With HSE06 hybrid DFT, we obtain for the V$_{O}$–Ca$_{Hf}$ pair in monoclinic HfO$_{2}$ (O site, CN = 3 (Hf), d$_{avg}$ = 2.08 Å, M = 1 μB (q = +1), 0 μB (q = 0)) (remark: one charge is never the lowest (negative U)) a total mass-weighted distortion ΔQ (+1/0) of 3.18 amu^½ Å and a maximum displacement of any atom between the q = +1 and q = 0 geometries of 0.25 Å.
With r2SCAN meta-GGA, we obtain for the Ta$_{Al}$ defect in α-Al$_{2}$O$_{3}$ (M$_{tot}$ = 1 μ_B at q = +1, M$_{tot}$ = 2 μ_B at q = 0) a total mass-weighted distortion ΔQ (+1/0) of 1.24 amu^½ Å and a maximum displacement of any atom between the q = +1 and q = 0 geometries of 0.11 Å.
Calculations on the C$_{Si}$ defect in beta-Si$_{3}$N$_{4}$ (M$_{tot}$ = 0 μ_B at q = -2, M$_{tot}$ = 1 μ_B at q = -3) with HSE06 hybrid DFT (remark: one charge is never the lowest (negative U)) yield a total mass-weighted distortion ΔQ (-2/-3) of 5.43 amu^½ Å and a maximum displacement of any atom between the q = -2 and q = -3 geometries of 0.91 Å.
Calculations on Ni on Zn's site in zinc-blende ZnS (space group F-43m) (net spin 2 μB at charge 0 and 1 μB at charge -1) with r2SCAN meta-GGA yield a total mass-weighted distortion ΔQ (0/-1) of 1.96 amu^½ Å and a maximum displacement of any atom between the q = 0 and q = -1 geometries of 0.10 Å.
With DD-r2SCAN, we obtain for the Mn$_{B}$ defect in c-BN (total spin moment of 3 μB in the +1 charge state and 4 μB in the 0 charge state, with a metastable structure in the +1 charge state) a total mass-weighted distortion ΔQ (+1/0) of 0.90 amu^½ Å and a maximum displacement of any atom between the q = +1 and q = 0 geometries of 0.11 Å.
Calculations on the V$_{Ge}$ defect in alpha-quartz GeO$_{2}$ (space group P3$_{1}$21, No. 152) (total spin moment of 0 μB in the 0 charge state and 1 μB in the -1 charge state, with a metastable structure in the 0 charge state) with HSE06 hybrid DFT (remark: it has rearranged away from the named sites; one charge is never the lowest (negative U)) yield a total mass-weighted distortion ΔQ (0/-1) of 18.38 amu^½ Å and a maximum displacement of any atom between the q = 0 and q = -1 geometries of 1.70 Å.
With DD-r2SCAN, we obtain for the V$_{Ca}$ defect in fluorite CaF$_{2}$ (M$_{tot}$ = 0 μ_B at q = 0, M$_{tot}$ = 1 μ_B at q = -1) a total mass-weighted distortion ΔQ (0/-1) of 7.45 amu^½ Å and a maximum displacement of any atom between the q = 0 and q = -1 geometries of 1.34 Å.
Calculations on Ni on Ti's site in anatase TiO2 (space group I41/amd) (net spin 1 μB at charge +1 and 0 μB at charge 0) with HSE06 hybrid DFT (remark: the same atoms are lower as another defect) yield a total mass-weighted distortion ΔQ (+1/0) of 2.58 amu^½ Å and a maximum displacement of any atom between the q = +1 and q = 0 geometries of 0.28 Å.
Calculations on vanadium at the Si position adjacent to Sc at the Si position in 4H-SiC (space group P6$_{3}$mc, No. 186) (kk configuration on Si sites, total magnetic moment 1 μ_B for q = +1 and 0 μ_B for q = 0, metastable configuration for q = 0) with r2SCAN meta-GGA (remark: one charge would lose its carrier to a band) yield a total mass-weighted distortion ΔQ (+1/0) of 0.93 amu^½ Å and a maximum displacement of any atom between the q = +1 and q = 0 geometries of 0.12 Å.
Calculations on Na on In's site in zinc-blende InP (space group F-43m) (net spin 1 μB at charge -1 and 0 μB at charge -2) with r2SCAN meta-GGA yield a total mass-weighted distortion ΔQ (-1/-2) of 2.95 amu^½ Å and a maximum displacement of any atom between the q = -1 and q = -2 geometries of 0.26 Å.
Calculations on the P$_{Si}$–B$_{Si}$ pair in α-quartz SiO$_{2}$ (space group P3$_{2}$21, No. 154) (total spin moment of 1 μB in the -1 charge state and 0 μB in the -2 charge state, with a metastable structure in the -2 charge state) with r2SCAN meta-GGA (remark: one charge is never the lowest (negative U); the pair isn't bound at some charges) yield a total mass-weighted distortion ΔQ (-1/-2) of 4.02 amu^½ Å and a maximum displacement of any atom between the q = -1 and q = -2 geometries of 0.56 Å.
Calculations on vanadium at the Ga position in GaSb (M$_{tot}$ = 2 μ_B at q = 0, M$_{tot}$ = 3 μ_B at q = -1) with r2SCAN meta-GGA (remark: one charge would lose its carrier to a band) yield a total mass-weighted distortion ΔQ (0/-1) of 3.45 amu^½ Å and a maximum displacement of any atom between the q = 0 and q = -1 geometries of 0.19 Å.